HSE06 on r2SCAN+rVV10 geometries predicts that a free-standing (100) film of 6 cation layers cut from polar orthorhombic (Pca21) ZrO2 (polar axis c, with 1 HCl taken up on each face per 26 Å² cell) (remark: not checked against measurements) has a surface energy (mean of both faces, relative to the crystal and free HCl at 0 K) of 0.53 J/m2, an energy relative to the bulk monoclinic (P21/c) phase and free HCl at 0 K of 204.4 meV per cation, an energy of the crystal that it was cut from relative to the bulk monoclinic (P21/c) phase of 62.7 meV per cation and an energy change from the bare film (per HCl taken up, negative if favorable) of -1.356 eV.

PBEsol on r2SCAN+rVV10 geometries gives a free-standing (-111) film of 5 cation layers cut from monoclinic (P21/c) HfO2 (with 1 × (O replaced by 2 Cl) on each face per 44 Å² cell) (remark: not checked against measurements) a surface energy (mean of both faces, relative to the crystal and free HCl and H2O at 0 K) of 0.48 J/m2, an energy relative to the bulk monoclinic (P21/c) phase and free HCl and H2O at 0 K of 129.7 meV per cation, an energy change from the bare film (per O replaced by 2 Cl, taking up HCl and giving off H2O, negative if favorable) of -1.907 eV and a magnitude of the difference between its faces' vacuum levels of 0.00 eV.

LDA on r2SCAN+rVV10 geometries gives a free-standing (110) slab of tetragonal (P42/nmc) Hf0.5Zr0.5O2 with 6 cation layers (alternating Hf/Zr planes, NH replacing O at a coverage of 1 per 26 Å² per side, indexed to a 3.6 × 3.6 × 5.2 Å cell) (remark: not checked against measurements; it may have no barrier to the lower form; only metastable) a surface energy (mean of both faces, relative to the crystal and free NH3 and H2O at 0 K) of 2.68 J/m2, an energy relative to the bulk monoclinic (P21/c) phase and free NH3 and H2O at 0 K of 816.7 meV per cation and an energy change from the bare film (per O replaced by NH, taking up NH3 and giving off H2O, negative if favorable) of 0.810 eV.